r²SCAN predicts that Be3 Hg1 S3 Te1 in R3m, rhombohedral has a density of states within about 0.2 eV of the Fermi level of 0.186 states/eV per atom.

PBEsol+D3(BJ)-ATM gives Br3 Ca3 P1 in Pm-3m, cubic (remark: without LO-TO splitting) a highest zone-center phonon of 243 cm⁻¹.

MGGAC gives In1 N4 Sc2 Y1 in P4mm, tetragonal an electron effective mass of 0.33 electron masses.

M06-SX predicts that ordered Cd0.5Hg0.25Zn0.25Se0.75S0.25 in Pmm2, orthorhombic ((001) in-plane biaxial strain of -2.4%) has a theoretical smallest direct gap of 1.252 eV.

HSE06 predicts that Cl6 Cs2 Ir1 Li1 in Fm-3m, cubic (remark: without LO-TO splitting) has a highest zone-center phonon of 320 cm⁻¹.

BEEF-vdW gives SnTiSSe3 in P3m1 a density of states within about 0.2 eV of the Fermi level of 0.132 states/eV per atom.

r²SCAN gives Ba2 Ir1 O6 Pt1 in Fm-3m, cubic (remark: not the ground state) a density of 9.234 g/cm³ and a mean distance to the nearest neighbour of 2.180 Å.

rev-vdW-DF2 gives Al2 As2 Ga1 Sb1 in Cm, monoclinic a hole mass (harmonic mean over directions) of 0.138 m_e.

BEEF-vdW predicts that C2 Si1 Ta1 in P63mc, hexagonal has a theoretical band gap of 0.00 eV.

PBEsol predicts that Fe3 Mn1 in Pm-3m, cubic (remark: doubtful; without LO-TO splitting) has a highest zone-center phonon of 206 cm⁻¹.

PET-OMAD-S (machine-learned potential) predicts that diamond (carbon) ((110) in-plane biaxial strain of +1.2%) has an energy relative to the unstrained cell of 5.731 meV/atom and a mean in-plane stress, positive in tension of 13.36 GPa.

PET-MAD-S 1.6 (machine-learned potential) gives Se1 Te2 Zn3 in Pmm2, orthorhombic a formation energy of -0.67 eV per atom.

optB88-vdW predicts that Al5 Co4 Ru1 in P4/mmm, tetragonal (remark: doubtful: it includes the strain energy of another functional's geometry) has a formation energy of -0.59 eV per atom.

PBEsol gives Pd2 Pt3 in P-3m1, trigonal (with the lattice vectors of Pt3Au2) a lowest optical phonon at the zone centre (negative if imaginary) of 19.53 cm⁻¹.

PBEsol gives Rb2AcYSe4 in P2/m (remark: doubtful) an electron effective mass of 0.52 electron masses.

r²SCAN gives Co5 Nb1 in P-62m, hexagonal a magnetic moment of 1.03 μB per atom.